Calculations on AgCuO2 [Pmna] (temperature: 300) with Boltzmann equation in PET-OMat, on a structure that the potential relaxed and DFT didn't yield a proportion of lattice thermal conductivity due to interband phonon tunnelling at 300 K (Boltzmann transport, machine-learned interatomic potential) of 3.15 %, a Γ_4ph/Γ_total of heat-carrying modes (300 K, BTE, ML potential) of 7.9 %, a MFP below which phonons contribute 50% of κ_lat at 300 K (ML potential, BTE) of 20.1 nm, a lattice thermal conductivity along the a axis at 300 K from the Boltzmann transport equation with a machine learning interatomic potential of 8.52 W m⁻¹ K⁻¹, a lattice thermal conductivity along the b axis at 300 K from the Boltzmann transport equation with a machine-learning potential of 8.96 W m⁻¹ K⁻¹ and a κ_L,c(300 K) from MLIP + phonon BTE of 8.13 W m⁻¹ K⁻¹.